{"formula": "reaction [In(H₂O)₆]³⁺ + HS⁻ ⇌ [In(HS)(H₂O)₅]²⁺ + H₂O in aqueous solution", "case": "ligand, in any protonation state: sulfide", "xc": "ωB97M-V/SMD//B3LYP-D4 with 12 explicit outer waters", "remark": "this method missed its lab check; the method's mean absolute error on like measurements is 1.8 log units", "log10 of the binding constant at 25 °C": 9.7, "standard Gibbs energy of reaction at 25 °C [kJ/mol]": -55.4}
{"formula": "atomic hydrogen adsorbed as a layer on Si/Ti-terminated Ti₅Si₃(0001)", "case": "1.44 nm² cell", "xc": "r²SCAN+rVV10//rev-vdW-DF2", "remark": "not checked against measurements; run without spin, with rev-vdW-DF2's change with spin added; the program warned about an electronic state", "mean formation energy per adsorbate (0.7 per nm², against H2(g)) [eV]": -1.46, "mean formation energy per adsorbate (20.8 per nm², against H2(g)) [eV]": -0.34}
{"formula": "bcc Mo(100) roughened by 0.75 monolayer of its own atoms on random lattice sites", "case": "mean of 2 samples, 159 Å² surface cell", "xc": "r2SCAN meta-GGA", "remark": "not checked against measurements; the bare face reconstructs in this cell", "fraction of reflected electrons that keep their in-plane wavevector": 0.49, "fraction of electrons reflected into another band": 0.46}
{"formula": "molybdenum phosphide (MoP)", "sg": "P6̄m2", "case": "free-standing [0001] NW (diameter 1.18 nm), 24 atoms per repeat, as Mo12P12, 300 K, current along the wire", "xc": "PBEsol + non-self-consistent spin-orbit coupling on rescaled r²SCAN geometries", "remark": "not checked against measurements", "ballistic conductance (Fermi level shifted by -0.2 eV) [G₀]": 12.6, "ballistic conductance (Fermi level shifted by -0.1 eV) [G₀]": 9.78, "ballistic conductance (Fermi level shifted by +0.1 eV) [G₀]": 9.66, "ballistic conductance (Fermi level shifted by +0.2 eV) [G₀]": 10.3}
{"formula": "metathesis reaction Nb(CH₃O)₅ + AlH₃ → NbH(CH₃O)₄ + AlH₂(CH₃O) in the gas phase", "xc": "r²SCAN-D4//ωB97X-D3(BJ)", "remark": "not checked against measurements", "reaction enthalpy at 298 K [kJ/mol]": -15.3}
{"formula": "a-InGaO (In:Ga = 1:1)", "case": "O atom (bonded to 1 In and 2 Ga; 3.18 Å from the defect) at an O vacancy holding one H (charge -1; as H on metal; the missing O was bonded to 1 In and 2 Ga; nearest metals In at 1.5 Å, Ga at 1.7 Å, Ga at 2.7 Å, Ga at 3.5 Å and In at 3.7 Å)", "xc": "r2SCAN meta-GGA", "remark": "such values missed their lab check; a learned potential made the glass; metals trap two of the electrons, and in HSE06 such forms are almost never as stable as charge +1", "quadrupole coupling C_Q of ¹⁷O [MHz]": 4.25, "field-gradient asymmetry η": 0.78}
{"formula": "low quartz (silicon dioxide)", "case": "oxygen–silicon divacancy, charge +1, spin 1/2, about C1 symmetry, nucleus: O with 2 Si at 1.59 to 1.64 Å, 3.52 Å from the atom with the most spin", "xc": "r²SCAN on HSE06 geometries", "remark": "this charge is never the stable one; in a test radical the isotropic part was over 25% off the all-electron value", "isotropic ¹⁷O hyperfine coupling a [MHz]": -7.79, "axial ¹⁷O hyperfine coupling b (A∥ = a + 2b) [MHz]": -8.65}
{"formula": "gas-phase GaH₂Br fragmenting into GaHBr and atomic hydrogen", "xc": "PBE0-D3(BJ)//ωB97X-D3(BJ)", "remark": "not checked against measurements", "bond dissociation energy at 0 K [eV]": 3.14}
{"formula": "unsupported (011) thin film of polar orthorhombic HfO₂ (space group Pmn21) with a thickness of 8 metal-atom layers", "case": "indexed on a 3.4 × 5.1 × 3.8 Å cell, bare, faces named by its polarization as cut", "xc": "r²SCAN+rVV10", "remark": "not checked against measurements; the film left that phase as it relaxed, and what it became depends on the search; the phase may yet survive in DFT; a lower form may have been missed", "spacing between cation layers 1 and 2 (counted from the polarization's positive face) [Å]": 3.156, "spacing between cation layers 2 and 3 (counted from the polarization's positive face) [Å]": 3.143, "spacing between cation layers 3 and 4 (counted from the polarization's positive face) [Å]": 3.143, "spacing between cation layers 4 and 5 (counted from the polarization's positive face) [Å]": 3.142, "spacing between cation layers 5 and 6 (counted from the polarization's positive face) [Å]": 3.143, "spacing between cation layers 6 and 7 (counted from the polarization's positive face) [Å]": 3.143}
{"formula": "Ga₂O₃ (amorphous)", "case": "O atom (of a hydroxyl; neighbours Ga at 1.92 Å (which has 4 O), Ga at 1.93 Å (5 O); H at 0.968 Å; 0.97 Å from the defect) at interstitial H (charge +1; as a hydroxyl; nearest metals Ga at 2.5 Å, Ga at 2.6 Å, Ga at 2.9 Å, Ga at 3.0 Å and Ga at 3.3 Å), 1 eV broadening, energy scale calibrated to ZnO's measured peak", "xc": "r²SCAN with a full core hole", "remark": "such values missed their lab check; a learned potential made the glass", "onset of the O K-edge absorption (where the cross-section reaches 0.25 Mb) [eV]": 534.52, "centroid of the O K-edge absorption (over 528 to 548 eV) [eV]": 539.53, "peak energy of the O K-edge absorption (1st of 2 peaks) [eV]": 536.3, "peak energy of the O K-edge absorption (2nd of 2 peaks) [eV]": 542.8}
{"formula": "aqueous cleavage of the Si-O bond of Si(CH3)(OH)2-OSiH3 (a cluster model of a low-k organosilicate) by HF with acetic acid", "case": "3 further explicit waters, etchant at 1 mol/L, its parts already together, an alternative to the lowest path found, associative path", "xc": "ωB97M-V/SMD//B3LYP-D4", "remark": "this method missed its lab check", "Gibbs energy barrier at 25 °C (largest rise from the reactants or any minimum reached first) [kJ/mol]": 59.0}
{"formula": "the hcp Ru(0001) / C54 TiSi2(001) junction", "case": "listed from the bottom up, matched at 3:1 surface cells, strained by up to 1%, close-packed rows parallel, with a the shortest axis and c the longest", "xc": "r²SCAN + Landauer transport", "remark": "this method missed its lab check on sharp joins of pure metals; an idealized interface", "specific resistance [fΩ m²]": 1.65, "mean electron reflection probability (incident from the lower Ru) [%]": 79.3, "mean electron reflection probability (incident from the upper TiSi2) [%]": 35.2, "Landauer conductance per area [×10¹⁵ S/m²]": 0.3470}